Calculated properties

Compound & Space group & System & Theory & net spin magnetization summed over all C sites [electrons] & net spin magnetization summed over all N sites [electrons] & net spin magnetization summed over all Si sites [electrons] \\
\hline
4H-CSi & P6₃mc, no. 186 & antisite carbon on the silicon sublattice next to nitrogen on the carbon site (CSi–NC), 4H phase, S = 1/2 center at the C h site and Si k site, net charge 0 e, local symmetry close to Cs & hybrid DFT (HSE06) & 0.74 & 0.02 & 0.24 \\